DFT results

| compound | space group | functional | result | experiment |
|---|---|---|---|---|
| MoBr₂Cl | Pmmn, no. 59 | r2SCAN+U+rVV10 | occupation n_4d per Mo atom 4.6; VBM-referenced center of mass of the occupied Mo 4d partial DOS -2.55 eV; occupation n_4p per Br atom 5.3; VBM-referenced center of mass of the occupied Br 4p partial DOS -1.90 eV; occupation n_3p per Cl atom 5.4; VBM-referenced center of mass of the occupied Cl 3p partial DOS -2.60 eV | - |
| WSeS | P3̄m1, no. 164 | r2SCAN+rVV10 | effective mass of electrons in the (001) plane 0.29 m0 | - |
| BaLiCsP₂O₇ | P2₁/c, no. 14 | DFT (r2SCAN) | K0 37 GPa | - |
| Fe₃O₁₀Te₃Cl | P2₁/c, no. 14 | r2SCAN+U | occupation n_3d per Fe atom 5.6; VBM-referenced center of mass of the occupied Fe 3d partial DOS -5.88 eV; occupation n_5s per Te atom 1.4; VBM-referenced center of mass of the occupied Te 5s partial DOS -8.14 eV; occupation n_5p per Te atom 1.9; VBM-referenced center of mass of the occupied Te 5p partial DOS -4.32 eV | - |
| TiNi4Zn3 | Pmma | DFT (r2SCAN) | ΔEf -0.32 eV atom⁻¹ | - |
| C₂₂H₁₆Ag₄N₁₄O₁₂ | P1̄, no. 2 | r2SCAN+rVV10 | hole effective mass at 29° from [11̄1̄] 22 m0; hole effective mass at 23° from [101] 26 m0 | - |
| Ca3Ni6Sb4As2 | Immm | hybrid DFT (HSE06) | theoretical band gap 0.00 eV | - |
| SrBiAuSe3 | P21/m | r2SCAN+rVV10 | Sr 4d PDOS at EF (states/eV/Sr atom) 0.022; Bi 6s PDOS at EF (states/eV/Bi atom) 0.001; Bi 6p PDOS at EF (states/eV/Bi atom) 0.009; Au 5d PDOS at EF (states/eV/Au atom) 0.12; Se 4p PDOS at EF (states/eV/Se atom) 0.084 | - |
| VCrO₄ | P2₁, no. 4 | r2SCAN+U | average chromium spin moment with its induced spin polarisation included 3 μB | - |
| InAg₂NaF₆ | P2₁/c, no. 14 | DFT (r2SCAN) | Vzz at the Na nucleus -0.34 ×10²¹ V/m²; EFG asymmetry parameter η at the Na site 0.42; absolute value of eQV_zz/h at the sodium nucleus 0.860 MHz; maximum sodium nuclear quadrupole resonance (NQR) frequency 0.442 MHz; Vzz at the Ag nucleus -3.21 ×10²¹ V/m²; EFG asymmetry parameter η at the Ag site 0.72 | - |
| ZrBr₂ | R3m, no. 160 | r2SCAN+rVV10 | ΔEf -1.51 eV atom⁻¹ | ZrBr2 (trigonal): formation enthalpy -404.6 kJ/mol (298 K) |
| Sn₅Ag₂Ca₅ | C2/m, no. 12 | DFT (r2SCAN) | dNN(Ag–Sn) 2.79 Å; shortest Sn–Sn distance 3.03 Å; dNN(Ca–Sn) 3.12 Å; dNN(Ca–Ag) 3.23 Å | - |
| RbCm(SO₄)₂ | P2/c, no. 13 | hybrid DFT (HSE06) | theoretical lowest direct bandgap 7.03 eV; theoretical Eg (with SOC) 6.27 eV | - |
| Mo₂Ti₃Si₃ | Amm2, no. 38 | DFT (r2SCAN) | ΔEf -0.62 eV atom⁻¹ | - |
| Zn₄LaCa₂Si₄ | Immm, no. 71 | DFT (r2SCAN) | ρλ along the worst axis 53.3 ×10⁻¹⁶ Ω m² | - |
| Al₂RhZr₆ | P6̄2m, no. 189 | DFT (r2SCAN) | average Zr Bader charge 0.87 e; average Rh Bader charge -2.27 e; average Al Bader charge -1.47 e | - |
| Sn₂InRh₂NiLa₃ | Amm2, no. 38 | DFT (r2SCAN) | occupation n_5d per La atom 2.2; centroid of the occupied La 5d PDOS (EF = 0) -2.31 eV; occupation n_4f per La atom 0.2; centroid of the occupied La 4f PDOS (EF = 0) -1.55 eV; occupation n_3d per Ni atom 8.9; centroid of the occupied Ni 3d PDOS (EF = 0) -1.67 eV | - |
| PdNiTe₃ | Pm, no. 6 | DFT (r2SCAN) | Ni 3d PDOS at EF (states/eV/Ni atom) 0.50; Pd 4d PDOS at EF (states/eV/Pd atom) 0.33; Te 5s PDOS at EF (states/eV/Te atom) 0.032; Te 5p PDOS at EF (states/eV/Te atom) 0.45 | - |
| Cu₂Ca₅N₄ | P4/ncc, no. 130 | r2SCAN + SOC | spin-splitting energy ΔE (VB) 0.00 meV; valence-band spin-splitting constant 0.00 eV Å; conduction-band spin splitting Δc 0.00 meV; linear spin-splitting coefficient of the conduction band 0.00 eV Å | - |
| AgMgSc₂ | Fm3̄m, no. 225 | DFT (r2SCAN) | volume-specific absorption cross-section σ_abs/V of a small sphere in H₂O (400–700 nm) 22 μm²/μm³; volume-specific absorption cross-section σ_abs/V of a small sphere in H₂O (700–1350 nm) 10 μm²/μm³ | - |
| NaCuMgSe2 | P2/c | DFT (r2SCAN) | non-SOC r2SCAN band gap 2.46 eV | - |
| VBrCl2 | P-1 | r2SCAN+U+rVV10 shifted to the HSE06 gap | n(0) 1.99; high-frequency dielectric constant ε∞ 3.96; real part of the complex refractive index at 589 nm 2.07; static electronic birefringence 0.208; birefringence at 589 nm 0.254; Abbe coefficient 14 | - |
| NdGa6 | P4/nbm | DFT (r2SCAN) | ε2 at 3 eV excluding the intraband (Drude) term 27; ε2 at 5 eV excluding the intraband (Drude) term 6.0 | - |
| C₁₀H₁₂O₄S | P2₁, no. 4 | r2SCAN+rVV10 | n-type DOS effective mass 9.2 m0; NC (300 K) 7e+20 per cm³; energy separation between the two lowest conduction bands 0.00 eV; hole effective mass mh* 4.7 m0; mdh* 10 m0; Nv at 300 K 8e+20 per cm³ | - |